Computed values

| crystal | system | theory | remark | molecular adsorption energy (negative if bound) [eV] |
|---|---|---|---|---|
| amorphous InGaZnO$_4$ with 6.9 OH per 100 Å² of surface | HfCl4 adsorbed on a full inhibitor layer of butanethiol (bound by BuSH + OH* → C4H9S* + H2O; 5.2 per nm²), less one molecule per cell,, 1.16 nm² cell | optB88-vdW//r2SCAN+rVV10 | not checked against measurements; includes a rearrangement of the surface; one patch of a glass that a learned potential made; the slab has a lower form | -0.96 |